Calculated properties

MoCuAl in I4mm / MS1 / electronic density of states near the Fermi level (within about 0.2 eV): 0.464 states/eV per atom / Fermi velocity averaged over the Fermi surface: 4.814 10⁵ m/s
In5As2Sb3 in R3m / PBEsol / electronic density of states near the Fermi level (within about 0.2 eV): 0.047 states/eV per atom / G_VRH: 21.79 GPa / VRH Young's modulus: 56.60 GPa / elastic stiffness constant C11: 79.45 GPa / elastic stiffness constant C12: 32.55 GPa / elastic stiffness constant C13: 27.59 GPa
tetragonal V₂WRh in P4/mmm / BLYP / electronic density of states near the Fermi level (within about 0.2 eV): 1.202 states/eV per atom
tetragonal NbRu₃ in I4/mmm, with the lattice vectors of NbAl₃ / PBEsol / electronic density of states near the Fermi level (within about 0.2 eV): 1.281 states/eV per atom / Fermi velocity averaged over the Fermi surface: 3.749 10⁵ m/s / unscreened plasma energy averaged over polarisation directions: 6.414 eV / free-carrier plasma energy in the ab plane: 5.988 eV / unscreened plasma frequency along c: 7.190 eV / ρ0λ averaged over transport directions: 5.513 10⁻¹⁶ Ω m²
TaNi6Sn in P4/mmm, +2% biaxial strain in the (110) plane / HSE06 / electronic density of states near the Fermi level (within about 0.2 eV): 0.436 states/eV per atom / E_strained − E_unstrained: 11.38 meV per atom / mean in-plane stress σ∥ (positive = tensile): 7.065 GPa
cubic ScZr₃C in Pm-3m, with the lattice vectors of ScZr₃O / LAK (remark: doubtful) / electronic density of states near the Fermi level (within about 0.2 eV): 1.018 states/eV per atom
rhombohedral SrAl in R-3m / r²SCAN+D3(BJ) / electronic density of states near the Fermi level (within about 0.2 eV): 0.513 states/eV per atom / Fermi velocity averaged over the Fermi surface: 3.378 10⁵ m/s
tetragonal AgZr₂Au₃ in P4/mmm / PBEsol / electronic density of states near the Fermi level (within about 0.2 eV): 0.869 states/eV per atom / unscreened plasma energy averaged over polarisation directions: 5.138 eV / free-carrier plasma energy in the ab plane: 5.396 eV / ρ0λ averaged over transport directions: 9.423 10⁻¹⁶ Ω m² / ab-plane ρ × λ: 8.208 10⁻¹⁶ Ω m² / bulk resistivity × MFP, c direction: 13.38 10⁻¹⁶ Ω m²
orthorhombic TiRh₅ in Cmmm / r²SCAN+SOC / electronic density of states near the Fermi level (within about 0.2 eV): 1.003 states/eV per atom
trigonal ZrTaSeTe₃ in P3m1 / HISS+SOC / electronic density of states near the Fermi level (within about 0.2 eV): 0.398 states/eV per atom
orthorhombic dicobalt carbide in Pnnm, under biaxial strain of -0.75% in the (001) plane / MS-B86bl / electronic density of states near the Fermi level (within about 0.2 eV): 0.886 states/eV per atom / E_strained − E_unstrained: 1.375 meV per atom / mean in-plane stress σ∥ (positive = tensile): -3.354 GPa
orthorhombic AgInSn₂ in Pmm2 / WC (remark: doubtful) / electronic density of states near the Fermi level (within about 0.2 eV): 0.375 states/eV per atom
trigonal LiSrZnF₆ in P312, under biaxial strain of +1.5% in the (0001) plane / HSE06 / electronic density of states near the Fermi level (within about 0.2 eV): 0.939 states/eV per atom / E_strained − E_unstrained: 1.553 meV per atom / mean in-plane stress σ∥ (positive = tensile): 1.163 GPa
cubic Au₆BSn₂ in Fm-3m, with the lattice vectors of Ni₆BSn₂ / BLYP (remark: doubtful) / electronic density of states near the Fermi level (within about 0.2 eV): 0.291 states/eV per atom
monoclinic IrAl in Pm / LDA / electronic density of states near the Fermi level (within about 0.2 eV): 0.400 states/eV per atom
HfMo3CN3 in Amm2 / TM / electronic density of states near the Fermi level (within about 0.2 eV): 0.440 states/eV per atom